When polar orthorhombic (Pca21) Hf0.5Zr0.5O2 with Lu on 18.8% of the cation sites and compensating vacancies on 4.69% of the O sites (stress-free, one quasi-random Hf13Zr13Lu6O61 cell, single domain, axis 1 the long one and 3 along the polarization as counted from fluorite) is calculated with r2SCAN meta-GGA (remark: not checked against measurements; the polar phase is strongly distorted), the d33 is -0.5 pm/V, the d31 is 0.4 pm/V, the d32 is -1.6 pm/V, the d15 is 2.7 pm/V, the d24 is 10.7 pm/V and the d33,f piezo coefficient of a clamped thin film (c-axis direction) is -0.87 pm/V.
We ran LAK on r2SCAN geometries on an O atom (bonded to 2 In, 1 Ga and 1 Zn; 3.29 Å from the defect) at interstitial H (charge -1; as a hydroxyl; nearest metals Ga at 2.2 Å, Zn at 2.4 Å, In at 2.7 Å, Ga at 2.8 Å and Zn at 2.9 Å) in underdense amorphous InGaZnO4 of density 5.53 g/cm³ (remark: such values missed their lab check; a learned potential made the glass; metals trap two of the electrons, and in HSE06 such forms are almost never as stable as charge +1; includes a lasting rearrangement of the glass) and found that its ¹⁷O NMR quadrupolar coupling parameter C_Q is -0.76 MHz.
When cyclo[CH(SiI2)CHCHCHCH]* → Cp(ads) + SiI2* on the Co/Si-terminated (100) surface of CoSi is calculated with optB88-vdW//rev-vdW-DF2 (remark: the same calculation in rev-vdW-DF2 missed its lab check; a bond is so stretched that an adsorbate may be little more than its pieces; the barrier may be far too high, as the path may not begin at the reactant's lowest pose), the activation energy (E_a) relative to the adsorbed reactant state is 0.79 eV.
When regular O atom near the a-HfO2/a-InGaZnO4 interface (1.4 Å into the amorphous InGaZnO4 from interface 1, total charge +1, reaction: O-H → H on another O, sought towards the channel's middle) is calculated with HSE06 hybrid DFT (remark: one path at one site in one model; not checked against measurements), the E_TS − E_IS is 0.46 eV.
When the δ-Ni2Si(100) slab in which one Si atom 3.1 Å below the Ni-terminated surface is replaced by B (axes b < a < c) is calculated with rev-vdW-DF2 (remark: this method missed its lab check on pure metals; the clean slab may be magnetic), the substitutional impurity formation energy (μ_B set by gaseous BH3 minus 3/2 H2, μ_Si by bulk solid Si) is 0.22 eV.
We ran ωB97X-D3(BJ) on the vapor-phase reaction of the trimethylenemethane complex Ru(TMM)(CO)2 with N2H4 yielding Ru(NH2)2(TMM)(CO)2 (tmm: trimethylenemethane) (remark: a species has a lower, rearranged form) and found that its ΔS_rxn at 298 K and 1 bar is -131.6 J/(mol K) and its zero-point energy difference (products minus reactants) is -14.3 kJ mol⁻¹.
We ran PBE0-D3(BJ)//ωB97X-D3(BJ) on the gas-phase silylation AlH(CH3)2 + SiH2Cl2 → Al(SiHCl2)(CH3)2 + H2 (remark: not checked against measurements) and found that its ΔH_rxn at 298 K is -3.6 kJ mol⁻¹.
We ran rev-vdW-DF2 on Ni(111) with adsorbed CHC(C)NCHC (remark: this method missed its lab check) and found that its formation energy relative to CH4(g), NH3(g) and H2(g) is 7.51 eV.
We ran rev-vdW-DF2//r2SCAN+rVV10 on the reaction Hf* + 4 F* + 3 CH3COOH(g) → Hf vacancy + HfF(CH3COO)3(g) + 3 HF(g) at a top Hf atom (originally bonded to 6 F) on (100) surface of HfF4 (1.52 nm² cell) (remark: r2SCAN+rVV10 missed its lab check on which materials etch) and found that its overall ΔE per removed atom is 3.02 eV.
We ran r2SCAN on HSE06 geometries on a nearest-neighbor N_O–Si_Hf pair in monoclinic HfO2 (charge +2, spin 1/2, on the O site with 3 Hf at a mean 2.08 Å, about C1 symmetry, nucleus: Hf with 7 O at 2.03 to 2.28 Å, 4.37 Å from the atom with the most spin) (remark: the isotropic part lacks core polarization) and found that its A_iso(¹⁷⁷Hf) is 6.32 MHz and its b(¹⁷⁷Hf) in A∥ = a + 2b is 0.64 MHz.
When an O vacancy near the interface of amorphous SiO2 on amorphous InGaZnO4 (model 2) (3.2 Å into the amorphous InGaZnO4 from interface 1, total charge +1, reaction: H in the O vacancy → the vacancy + H on a nearby anion) is calculated with r2SCAN + harmonic transition-state theory (remark: one path at one site in one model; only H's modes are counted; no tunnelling; not checked against measurements), the ratio of forward rate constants for H and D, k_f(H)/k_f(D), at 125 °C is 1.8, the ratio of forward rate constants for H and D, k_f(H)/k_f(D), at 400 °C is 1.6, the kinetic isotope effect on the reverse rate constant, k_H/k_D, at 125 °C is 4.1 and the kinetic isotope effect on the reverse rate constant, k_H/k_D, at 400 °C is 2.4.
We ran PBEsol + Landauer transport on N at the asymmetric 35.4° grain boundary (1 -4 1)/(-11 -4 5) (Σ27) in L12 Al3Sc (lowest arrangement found, 1.88 solute atoms per nm²) (remark: the same calculation in r2SCAN missed its lab check on pure metals' clean boundaries; the solute changed the boundary's structure; a lower structure may exist) and found that its solute-induced increase in specific grain boundary resistance is 0.111 fΩ m², its Sharvin-corrected specific resistance is 1.85 fΩ m², its R̄ (incident from (1 -4 1) grain) is 52.0 %, its R̄ (incident from (-11 -4 5) grain) is 51.0 % and its G/A (Landauer) is 0.2779 ×10¹⁵ S/m².
When one Ir adatom on strained Ti(0001) (ε_xx = ε_yy = +3%) is calculated with r2SCAN+rVV10 (remark: not checked against measurements; the program warned about an electronic state), the exchange-mechanism migration barrier of the adatom at the surface is 0.959 eV.
When fcc Ir Σ9 (221)[1-10] symmetrical tilt grain boundary with H impurity (one solute atom per 0.89 nm²) is calculated with DFT (PBEsol) (remark: only its sign in r2SCAN was checked against measurements), the Δ(2γ_int) per solute atom in the Rice-Wang model, solute at its most stable site on either fracture surface (negative = embrittling) is -0.77 eV.
We ran optB88-vdW//r2SCAN+rVV10 on the reaction [C2H3O2]* + MoO2Cl2 → Cl* + [C2H3O2]MoO2Cl at a full inhibitor layer of acetic acid (bound by AcOH + OH* → C2H3O2* + H2O; 3.4 per nm²) on a-SiO2 (4.1 OH/nm²) (1.45 nm² cell) (remark: not checked against measurements; one patch of a glass that a learned potential made; the slab has a lower form) and found that its ΔE_r for non-interacting reactants going to non-interacting products is 0.36 eV.
We ran optB88-vdW//r2SCAN+rVV10 on the reaction [C5H7O2]* + Ru(dmbd)(CO)3 → [C5H7O2]Ru(dmbd)(CO)2* + CO (Ru(dmbd)(CO)3 = tricarbonyl(2,3-dimethylbutadiene)ruthenium) at a full inhibitor layer of acetylacetone (enol) (bound by Hacac → C5H7O2* + ½ H2; 3.4 per nm²), less one molecule per cell, on bare TiN(100) (1.78 nm² cell) (remark: not checked against measurements; from a constrained structure, not a true saddle; its electronic state is in doubt) and found that its activation barrier from the adsorbed state is 2.77 eV.